Computed values

crystal & case & method & remark & thermochemical threshold at 0 K [eV] \\
\hline
gas-phase dissociative electron attachment e⁻ + V(NtBu)H3 → VH3 + NtBu⁻ & - & r2SCAN-D4//ωB97X-D3(BJ) & not checked against measurements; the double hybrid and the other functionals disagree & 4.17 \\
gas-phase ion-pair formation e⁻ + Sb(SiMe3)Cl2 → Sb(SiMe3)Cl⁺ (rearranged) + Cl⁻ + e⁻ & - & r2SCAN-D4//ωB97X-D3(BJ) & not checked against measurements & 7.10 \\
gas-phase dissociative ionization e⁻ + La(NH2)(NMe2)2 → La(NMe2)2⁺ + NH2 + 2 e⁻ & - & B2GP-PLYP-D3(BJ)//ωB97X-D3(BJ) & not checked against measurements & 8.55 \\
the gas-phase ion-pair formation e⁻ + Sc(OH)(OEt)2 → Sc(OH)(OEt)⁺ + OEt⁻ + e⁻ & - & PBE0-D3(BJ)//ωB97X-D3(BJ) & not checked against measurements & 8.97 \\
gas-phase ion-pair formation e⁻ + InMe2(iPr-amd) → InMe2⁺ + iPr-amd⁻ + e⁻ & iPr-amd: N,N'-diisopropylacetamidinato & PBE0-D3(BJ)//ωB97X-D3(BJ) & not checked against measurements & 7.64 \\
gas-phase dissociative ionization e⁻ + SiF3(NHtBu) → SiF3⁺ + NHtBu + 2 e⁻ & - & CCSD(T)//ωB97X-D3(BJ) & not checked against measurements & 14.00 \\
reaction C2F5CH2OH(g) + e⁻ → CF3CF2CH2O⁻(g) + H(g) & parent molecule: 2,2,3,3,3-pentafluoro-1-propanol & CCSD(T)//ωB97X-D3(BJ) & not checked against measurements & 1.87 \\
gas-phase EI fragmentation BH2(NiPr2) + e⁻ → [NiPr2]⁺ (rearrangement ion) + BH2 + 2e⁻ & - & ωB97M-V//ωB97X-D3(BJ) & not checked against measurements & 10.22 \\
gas-phase dissociative electron attachment e⁻ + AlMe2(CH2Ph) → AlMe(CH2Ph)⁻ + CH3 & - & CCSD(T)//ωB97X-D3(BJ) & not checked against measurements & 2.24 \\
gas-phase dissociative ionization e⁻ + VCl3(NHtBu) → VCl2(NHtBu) + Cl⁺ + 2 e⁻ & - & PBE0-D3(BJ)//ωB97X-D3(BJ) & not checked against measurements & 16.31 \\
gas-phase dissociative ionization e⁻ + Hdmap → CH3CH(CH2)OH + NMe2⁺ (rearranged) + 2 e⁻ & parent molecule: 1-dimethylamino-2-propanol & PBE0-D3(BJ)//ωB97X-D3(BJ) & - & 9.17 \\
reaction TiF4(AsH3)(g) + e⁻ → TiF4⁺(g) + AsH3(g) + 2e⁻ & - & CCSD(T)//ωB97X-D3(BJ) & not checked against measurements; some of this molecule's thresholds have a large triples correction & 14.60 \\
gas-phase dissociative ionization e⁻ + V(NMe2)4 → V(NMe2)3 + NMe2⁺ (rearranged) + 2 e⁻ & - & B2GP-PLYP-D3(BJ)//ωB97X-D3(BJ) & not checked against measurements & 9.08 \\
gas-phase ion-pair formation e⁻ + YPhCl2 → YPhCl⁺ + Cl⁻ + e⁻ & - & PBE0-D3(BJ)//ωB97X-D3(BJ) & not checked against measurements & 7.54 \\
gas-phase dissociative electron attachment e⁻ + NbF5(NCMe) → NbF4(NCMe) + F⁻ & NCMe: acetonitrile & B2GP-PLYP-D3(BJ)//ωB97X-D3(BJ) & not checked against measurements & 1.98 \\
reaction Y(NCO)3(g) + e⁻ → Y(NCO)2⁺(g) + NCO(g) + 2e⁻ & - & CCSD(T)//ωB97X-D3(BJ) & not checked against measurements & 11.76 \\